Mn2O3 (P-1): theory against experiment

Band gap
- calculated, r²SCAN+U: 1.18 eV
- calculated, HSE06: 2.51 eV
- measured: 0.45 eV (ζ, perovskite, direct)